Task: estimate the DFT (r2SCAN) result for RuRh2Pd2 in P-3m1.
Answer: number of 4d electrons per ruthenium atom in filled states 7.1, centroid of the occupied Ru 4d PDOS (EF = 0) -3.31 eV, number of 4d electrons per rhodium atom in filled states 8.1, centroid of the occupied Rh 4d PDOS (EF = 0) -3.02 eV, number of 4d electrons per palladium atom in filled states 9.3 and centroid of the occupied Pd 4d PDOS (EF = 0) -2.75 eV

Task: estimate the DFT (r2SCAN) result for Ca₁₄MgAl in Amm2.
Answer: number of 3p electrons per aluminum atom in filled states 3.7 and centroid of the occupied Al 3p PDOS (EF = 0) -1.10 eV

Task: estimate the DFT (r2SCAN) result for Ba₂Mg₄Ge₃Bi in P4̄m2.
Answer: number of 6s electrons per bismuth atom in filled states 1.9, centroid of the occupied Bi 6s PDOS (EF = 0) -11.31 eV, number of 6p electrons per bismuth atom in filled states 4.2 and centroid of the occupied Bi 6p PDOS (EF = 0) -2.90 eV

Task: estimate the DFT (r2SCAN) result for Pt₂InS₃ in P3̄m1.
Answer: number of 5d electrons per platinum atom in filled states 8.6, centroid of the occupied Pt 5d PDOS (EF = 0) -4.46 eV, number of 5s electrons per indium atom in filled states 1.6, centroid of the occupied In 5s PDOS (EF = 0) -4.93 eV, number of 5p electrons per indium atom in filled states 1.4 and number of 3p electrons per sulfur atom in filled states 4.4

Q: What does r²SCAN+rVV10 give for Cs₃Ba₂NpSe₆ in C2/m?
A: The number of 5p electrons per cesium atom in filled states is 6.0, the occupied Cs 5p band center relative to the valence band maximum is -8.19 eV, the number of 5p electrons per barium atom in filled states is 6.0, the occupied Ba 5p band center relative to the valence band maximum is -12.20 eV, the number of 6d electrons per neptunium atom in filled states is 2.5 and the number of 5f electrons per neptunium atom in filled states is 3.9.

Q: What does DFT (r2SCAN) give for Sr₂Pd₅Cu₂Sb in P4/mbm?
A: The number of 4d electrons per palladium atom in filled states is 9.5, the centroid of the occupied Pd 4d PDOS (EF = 0) is -2.75 eV, the number of 3d electrons per copper atom in filled states is 9.8, the centroid of the occupied Cu 3d PDOS (EF = 0) is -2.67 eV, the number of 5s electrons per antimony atom in filled states is 1.7 and the centroid of the occupied Sb 5s PDOS (EF = 0) is -9.62 eV.

Q: What does DFT (r2SCAN) give for SrLa₂YFe in P4/mmm?
A: The number of 3d electrons per iron atom in filled states is 6.9 and the centroid of the occupied Fe 3d PDOS (EF = 0) is -1.69 eV.

Q: What does DFT (r2SCAN) give for LaSc2Ga3 in P4/mmm?
A: The number of 4s electrons per gallium atom in filled states is 1.2, the centroid of the occupied Ga 4s PDOS (EF = 0) is -6.39 eV, the number of 4p electrons per gallium atom in filled states is 2.2 and the centroid of the occupied Ga 4p PDOS (EF = 0) is -2.27 eV.

Q: What does r²SCAN+U give for Ti₄O₃F₉ in C2?
A: The number of 3d electrons per titanium atom in filled states is 1.8, the occupied Ti 3d band center relative to the valence band maximum is -6.10 eV, the number of 2p electrons per oxygen atom in filled states is 4.7, the occupied O 2p band center relative to the valence band maximum is -4.88 eV, the number of 2p electrons per fluorine atom in filled states is 5.6 and the occupied F 2p band center relative to the valence band maximum is -6.70 eV.

Q: What does r²SCAN+rVV10 give for Rb3TlO2 in Pmmn?
A: The number of 2p electrons per oxygen atom in filled states is 5.2 and the occupied O 2p band center relative to the valence band maximum is -0.98 eV.

Task: estimate the DFT (r2SCAN) result for RuZnSn₄ in I4/mcm.
Answer: number of 5p electrons per tin atom in filled states 2.6 and centroid of the occupied Sn 5p PDOS (EF = 0) -4.16 eV

Q: What does r²SCAN+rVV10 give for Rb₂NpPuS₄ in P2/m?
A: The number of 5f electrons per plutonium atom in filled states is 5.3, the occupied Pu 5f band center relative to the valence band maximum is -1.06 eV, the number of 3p electrons per sulfur atom in filled states is 4.8 and the occupied S 3p band center relative to the valence band maximum is -3.27 eV.

Q: What does DFT (r2SCAN) give for YMg₁₄Sn in Amm2?
A: The number of 4d electrons per yttrium atom in filled states is 3.0, the centroid of the occupied Y 4d PDOS (EF = 0) is -1.48 eV, the number of 5s electrons per tin atom in filled states is 1.7, the centroid of the occupied Sn 5s PDOS (EF = 0) is -7.59 eV, the number of 5p electrons per tin atom in filled states is 3.9 and the centroid of the occupied Sn 5p PDOS (EF = 0) is -2.76 eV.

Q: What does DFT (r2SCAN) give for CaTiO₃ in R3̄c?
A: The number of 3d electrons per titanium atom in filled states is 2.0, the occupied Ti 3d band center relative to the valence band maximum is -3.18 eV, the number of 2p electrons per oxygen atom in filled states is 5.1 and the occupied O 2p band center relative to the valence band maximum is -2.09 eV.

Task: estimate the DFT (r2SCAN) result for CaMgZnF₆ in P3̄1c.
Answer: number of 3d electrons per zinc atom in filled states 10, occupied Zn 3d band center relative to the valence band maximum -2.46 eV, number of 2p electrons per fluorine atom in filled states 5.8 and occupied F 2p band center relative to the valence band maximum -2.14 eV

Task: estimate the r²SCAN+rVV10 result for Sb₄Te₃ in R3̄m.
Answer: number of 5s electrons per antimony atom in filled states 1.9, centroid of the occupied Sb 5s PDOS (EF = 0) -9.41 eV, number of 5p electrons per antimony atom in filled states 3.0, centroid of the occupied Sb 5p PDOS (EF = 0) -3.76 eV, number of 5s electrons per tellurium atom in filled states 1.9 and centroid of the occupied Te 5s PDOS (EF = 0) -11.78 eV

Q: What does r²SCAN+rVV10 give for K₂CaI₄ in Pbam?
A: The number of 3p electrons per potassium atom in filled states is 6.0, the occupied K 3p band center relative to the valence band maximum is -12.58 eV, the number of 5p electrons per iodine atom in filled states is 5.7 and the occupied I 5p band center relative to the valence band maximum is -1.02 eV.

Q: What does DFT (r2SCAN) give for In5S5Br in Pmn21?
A: The number of 5s electrons per indium atom in filled states is 1.2, the occupied In 5s band center relative to the valence band maximum is -4.80 eV, the number of 5p electrons per indium atom in filled states is 1.4, the number of 3p electrons per sulfur atom in filled states is 4.6, the occupied S 3p band center relative to the valence band maximum is -2.90 eV and the number of 4p electrons per bromine atom in filled states is 5.3.

Q: What does DFT (r2SCAN) give for SmSF in P4/nmm?
A: The number of 5d electrons per samarium atom in filled states is 1.5, the occupied Sm 5d band center relative to the valence band maximum is -3.76 eV, the number of 3p electrons per sulfur atom in filled states is 4.7, the occupied S 3p band center relative to the valence band maximum is -1.70 eV, the number of 2p electrons per fluorine atom in filled states is 5.6 and the occupied F 2p band center relative to the valence band maximum is -5.68 eV.

Task: estimate the r²SCAN+rVV10 result for C₁₂H₂₈N₁₂O₂ in P1̄.
Answer: number of 2p electrons per carbon atom in filled states 2.9, occupied C 2p band center relative to the valence band maximum -5.24 eV, number of 1s electrons per hydrogen atom in filled states 0.7, occupied H 1s band center relative to the valence band maximum -5.37 eV, number of 2p electrons per oxygen atom in filled states 4.8 and occupied O 2p band center relative to the valence band maximum -3.22 eV

Task: estimate the DFT (r2SCAN) result for Sr₂Pd₂Cu₁₅ in R3̄m.
Answer: number of 4d electrons per palladium atom in filled states 9.6, centroid of the occupied Pd 4d PDOS (EF = 0) -2.91 eV, number of 3d electrons per copper atom in filled states 9.8 and centroid of the occupied Cu 3d PDOS (EF = 0) -2.93 eV

Q: What does r²SCAN+rVV10 give for C₁₂H₁₄N₂NiO₄ in C2/c?
A: The number of 2p electrons per carbon atom in filled states is 2.6, the occupied C 2p band center relative to the valence band maximum is -5.47 eV, the number of 2p electrons per oxygen atom in filled states is 4.7 and the occupied O 2p band center relative to the valence band maximum is -4.00 eV.

Task: estimate the DFT (r2SCAN) result for Y₁₁Mg₉Cu₄ in Cmmm.
Answer: number of 4d electrons per yttrium atom in filled states 2.4, centroid of the occupied Y 4d PDOS (EF = 0) -1.31 eV, number of 3d electrons per copper atom in filled states 9.7 and centroid of the occupied Cu 3d PDOS (EF = 0) -3.37 eV

Task: estimate the DFT (r2SCAN) result for PbPtPuO₆ in P3̄1c.
Answer: number of 6d electrons per plutonium atom in filled states 1.5, occupied Pu 6d band center relative to the valence band maximum -4.95 eV, number of 5f electrons per plutonium atom in filled states 4.9, occupied Pu 5f band center relative to the valence band maximum -1.62 eV, number of 2p electrons per oxygen atom in filled states 4.6 and occupied O 2p band center relative to the valence band maximum -3.81 eV